First-principles data

Within DFT-PBE, face-centered cubic Be (remark: doubtful: it includes the strain energy of another functional's geometry) is found to have an energy relative to the hcp structure of 83.51 meV/atom.
Within MEAM (force field), hcp Co (started as P-3m1) is found to have an energy relative to the hcp structure of 0.00 meV/atom.
fcc Sc was studied in MACE-MPA-0 (machine-learned potential), where its energy relative to the hcp structure equals 51.69 meV/atom.
body-centered cubic Ti was studied in TPSS (remark: doubtful: it includes the strain energy of another functional's geometry), where its energy relative to the hcp structure equals 117.5 meV/atom.